First-principles data

MgZn3Se4 in P-43m, Sb dopant on a Mg site (Sb_Mg), an ordered alloy by r2SCAN with HSE06 band edges → lowest stable charge -1 e
baddeleyite (ZrO2), Bi dopant on a Zr site (Bi_Zr), net spin 1 μB at charge 0 and 0 μB at charge -1 by hybrid DFT (HSE06) (remark: one charge is never the lowest (negative U); the host also self-traps holes; such energies were too low in their lab check) → vertical emission energy if radiative (hole capture at charge -1) 1.00 eV, vertical photoionization energy (hole release from charge 0) 2.79 eV
adsorbate-free W(110) surface, ordered monolayer of the carboxylic acid C12H22O2 (R-COOH → RCOO* + ½ H2, R = undec-10-enyl), 4.04 molecules per nm², 2 per cell by optB88-vdW on rev-vdW-DF2 geometries (remark: not checked against measurements; a carboxylate has bent over, and binds through its carbon too) → reaction energy per molecule (from the uncoated surface and the gas, negative if favourable) -3.38 eV
m-HfO2, C dopant on an O site neighboring a Ta dopant on a Hf site (C_O–Ta_Hf), charge -1, on the O site with 4 Hf at 2.14 to 2.25 Å by DFT (r2SCAN) → Bader charge of O (one atom 4.3 Å from the defect's centre) -1.30 e, Bader charge of O (one atom 4.7 Å from the defect's centre) -1.30 e, Bader charge of O (one atom 5.0 Å from the defect's centre) -1.30 e
diffusion of N toward the bulk at the stepped Rh(211) surface, the most weakly bound atom of an adsorbed layer of 9.9 N atoms/nm² (7 per cell), with the others left on the surface, from its most stable site on the surface to that up to 2.15 Å deep by RPBE + harmonic transition-state theory on rescaled rev-vdW-DF2 geometries and vibrations (remark: not checked against measurements; metastable, as a structure with two adatoms bonded lies lower; a whole plane shifted sideways, so it may depend on the slab's size) → log10 of the rate constant in s⁻¹ (200 °C) 4.2, log10 of the rate constant in s⁻¹ (300 °C) 5.8, log10 of the rate constant in s⁻¹ (400 °C) 6.9
V_O near the HfO2/GaN(0001) interface, 3.3 Å into the amorphous HfO2 from interface 1, the Ga face, (0001), of GaN against HfO2, at a site bonded to 4 Hf by DFT (r2SCAN) (remark: one site in one model; shallow levels aren't counted; the defect moves or rebonds away from this site; a lower structure may be missing) → stable charge across the gap of GaN 2 e
α-cristobalite SiO2(101) with 4.9 single silanols per nm², band of the skeletal bend at N bonded to two C, Hf and N (mixed with the skeletal bend at Hf bonded to two Cl, two N and two O; 2 modes per cell) at the reacting site after the step O-HfCl3* + Me2NNH2 → O-HfCl2(NHNMe2)* + HCl (earlier: HfCl4 binds at O-H and loses Cl as HCl), 1.6 nm² cell by rev-vdW-DF2 (remark: such values missed their lab check in r2SCAN+rVV10; the product may have lower forms) → harmonic wavenumber (intensity-weighted mean) 466 cm-1
amorphous TiSi2O6, one NO molecule, at one cell's bottleneck, in a ring of 2 Ti, 4 Si and 6 O atoms, centred 1.88 Å from the nearest atom of the undisturbed glass, closest contact N to O 2.46 Å by transition-state theory on r2SCAN+rVV10 (remark: not checked against measurements; a learned potential made the glass; the search can miss sites where the gas takes an electron or reacts; may hold only below about 10^5 Pa; uncertain by an order of magnitude or more; a real film may be far more permeable) → log10 of the permeability in mol/(m s Pa) (that cell's, dilute gas, 25 °C) -28.2
formation of 2 carbon adatoms from surface-bound C2 on the aluminum/ruthenium-terminated (110) facet of RuAl by RPBE//rev-vdW-DF2 → activation barrier from the adsorbed reactant 1.32 eV
single Co adatom on Cu(111) with 0.25 ML Ga substituted into the top layer by DFT-PBEsol (remark: not checked against measurements; the added element's arrangement is assumed) → hopping diffusion barrier in the easiest direction 0.055 eV
β-Ga2O3, Mn dopant on a Ga site (Mn_Ga), octahedral Ga site, charge +1, 3 unpaired electrons, no free-carrier scattering, 1e20 defects/cm³ by HSE06 (partly with r2SCAN force constants) + T-matrix and Boltzmann transport (remark: the same calculation in r2SCAN missed its lab check on dopants that give free carriers; the defect's scattering is probably a little low; leaves out scattering by the defect's spin or reorientation) → mean phonon-defect scattering rate (1.5 THz) 0.35 ns⁻¹, mean phonon-defect scattering rate (2 THz) 1.7 ns⁻¹, mean phonon-defect scattering rate (3 THz) 8.0 ns⁻¹, mean phonon-defect scattering rate (4 THz) 32 ns⁻¹, mean phonon-defect scattering rate (6 THz) 40 ns⁻¹
GaAs(110) surface terminated by one OH per top-layer Ga and one H per top-layer As, reaction O-H* + AlMe3 → O-AlMe2* + CH4 (first ligand exchange), 1.35 nm² cell by r2SCAN+rVV10 → H-C distance at the transition state (a bond that the reaction forms) 1.50 Å, Al-O distance at the transition state (a bond that the reaction forms) 1.84 Å, O-H distance at the transition state (a bond that the reaction breaks) 1.18 Å, Al-C distance at the transition state (a bond that the reaction breaks) 2.16 Å, lower bound on the transition state's imaginary frequency 1123 cm-1
oxygen interstitial close to the amorphous HfO2/amorphous InGaZn4O7 interface, 1.6 Å into the amorphous HfO2 from interface 2, bonded to 1 O at charge +2, bonded to 1 Hf + 1 In + 2 Zn at charge -2 by hybrid DFT (HSE06) (remark: one site in one model; the defect moves or rebonds away from this site; its depth differs with its charge; this method missed its lab check; includes rebonding) → mass-weighted displacement ΔQ between the charge states (+1/-1) 20.3 amu^½ Å
a-InGaZnO4, In atom (neighbours O at 2.05, 2.06, 2.07 and 2.13 Å; nearest metal Ga at 3.17 Å; 2.19 Å from the defect) at an O vacancy (charge +2; the missing O was bonded to 3 In; nearest metals In at 2.1 Å, In at 2.2 Å, In at 2.4 Å, Ga at 3.2 Å and In at 3.3 Å) by LAK on r2SCAN geometries (remark: such values missed their lab check, which had only other elements; a learned potential made the glass) → quadrupole coupling C_Q of ¹¹⁵In -154 MHz, field-gradient asymmetry η 0.68
Mo in Im-3m, brittle cleavage along a (100) sheet of Si solutes occupying Mo lattice sites, 2.52 Si per nm² or 1 per 4 primitive cells of the plane, neutral cell, cut between atomic planes 1.58 Å apart, with Si on the relaxed surface after cleaving by DFT (r2SCAN) (remark: r2SCAN probably overstates the clean faces' magnetism) → work function (of the face with Si) 3.7 eV
a shorted capacitor of tetragonal (P4mm) BaTiO3 (001) between Pt(001) electrodes, 17 cation planes thick, ending in TiO2, fcc Pt strained to fit the film, abrupt single-domain model, with Sn in place of all the outermost cations at its top interface, polarized toward the top interface, reached by spontaneous reversal from the opposite polarity by TASK on r2SCAN+rVV10 geometries (remark: not checked against measurements; carriers spilled into the film in r2SCAN+rVV10, so barriers and fields reflect a pinned band edge, not the interface in the reference capacitor) → shift of the top interface's electron barrier from the stoichiometric interface's (with the stoichiometric capacitor polarized the opposite way) 1.43 eV